Crystal	Symmetry	Functional	a [Å]	Unit-cell edge length b [Å]	Lattice constant c [Å]	D_calc [g/cm³]	Nearest-neighbor distance averaged over all atoms [Å]	Mean interatomic distance between selenium and its 2 nearest neighbouring atoms [Å]
BaAg2SnSeS2Te	P1, No. 1	GGA-PBEsol	6.426	6.453	6.719	5.686	2.583	2.534